Computed values

Compound, Symmetry, System, Functional, Remark, Result
CoSi2, #225, Mg substitutional on Co (Mg_Co), PBEsol, not checked against measurements, "formation energy relative to that of Mg's most stable site (extreme Co-rich limit, where a native defect costs no energy) 1.60 eV; formation energy relative to that of Mg's most stable site (extreme Si-rich limit, where a native defect costs no energy) 0.64 eV; formation energy relative to that of Mg's most stable site (chemical potentials midway between their two extremes) 1.06 eV"
Ni2Al3, #164, "Mg substitutional on Al (Mg_Al), Al (1a) site", PBEsol, not checked against measurements, "formation energy relative to that of Mg's most stable site (extreme Ni-rich limit, where a native defect costs no energy) 0.10 eV; formation energy relative to that of Mg's most stable site (extreme Al-rich limit, where a native defect costs no energy) 0.50 eV; formation energy relative to that of Mg's most stable site (chemical potentials midway between their two extremes) 0.19 eV"
Al3Zr, #139, "Mg substitutional on Zr (Mg_Zr), D0_23 structure", RPBE, not checked against measurements, "formation energy relative to that of Mg's most stable site (extreme Al-rich limit, where a native defect costs no energy) 0.00 eV; formation energy relative to that of Mg's most stable site (extreme Zr-rich limit, where a native defect costs no energy) 2.33 eV; formation energy relative to that of Mg's most stable site (chemical potentials midway between their two extremes) 0.70 eV"
Ru2Al3, #139, "Mg substitutional on Al (Mg_Al), Al (2a) site", RPBE, not checked against measurements, "formation energy relative to that of Mg's most stable site (extreme Ru-rich limit, where a native defect costs no energy) 0.00 eV; formation energy relative to that of Mg's most stable site (extreme Al-rich limit, where a native defect costs no energy) 0.86 eV; formation energy relative to that of Mg's most stable site (chemical potentials midway between their two extremes) 0.00 eV"
Al3Ti, #139, "Mg substitutional on Al (Mg_Al), Al 4d site, D0_22 structure", RPBE, not checked against measurements, "formation energy relative to that of Mg's most stable site (extreme Al-rich limit, where a native defect costs no energy) 1.26 eV; formation energy relative to that of Mg's most stable site (extreme Ti-rich limit, where a native defect costs no energy) 0.14 eV; formation energy relative to that of Mg's most stable site (chemical potentials midway between their two extremes) 0.14 eV"
CoSi, P213, Mg on Si's site, PBEsol, not checked against measurements, "formation energy relative to that of Mg's most stable site (extreme Co-rich limit, where a native defect costs no energy) 0.00 eV; formation energy relative to that of Mg's most stable site (extreme Si-rich limit, where a native defect costs no energy) 0.81 eV; formation energy relative to that of Mg's most stable site (chemical potentials midway between their two extremes) 0.00 eV"
RhAl, Pm-3m, Mg on Al's site, r2SCAN, not checked against measurements, "formation energy relative to that of Mg's most stable site (extreme Rh-rich limit, where a native defect costs no energy) 0.00 eV; formation energy relative to that of Mg's most stable site (extreme Al-rich limit, where a native defect costs no energy) 0.00 eV; formation energy relative to that of Mg's most stable site (chemical potentials midway between their two extremes) 0.00 eV"
IrAl, #221, Mg substitutional on Ir (Mg_Ir), PBEsol, not checked against measurements, "formation energy relative to that of Mg's most stable site (extreme Ir-rich limit, where a native defect costs no energy) 2.57 eV; formation energy relative to that of Mg's most stable site (extreme Al-rich limit, where a native defect costs no energy) 2.24 eV; formation energy relative to that of Mg's most stable site (chemical potentials midway between their two extremes) 2.40 eV"
CuAl, #12, "Mg substitutional on Al (Mg_Al), Al 4i site having Cu as its 1NN at 2.50 Å, cell setting with β = 125°", r2SCAN, not checked against measurements, "formation energy relative to that of Mg's most stable site (extreme Cu-rich limit, where a native defect costs no energy) 0.12 eV; formation energy relative to that of Mg's most stable site (extreme Al-rich limit, where a native defect costs no energy) 0.12 eV; formation energy relative to that of Mg's most stable site (chemical potentials midway between their two extremes) 0.12 eV"
NiAl, Pm-3m, Mg on Al's site, r2SCAN, not checked against measurements, "formation energy relative to that of Mg's most stable site (extreme Ni-rich limit, where a native defect costs no energy) 0.00 eV; formation energy relative to that of Mg's most stable site (extreme Al-rich limit, where a native defect costs no energy) 0.00 eV; formation energy relative to that of Mg's most stable site (chemical potentials midway between their two extremes) 0.00 eV"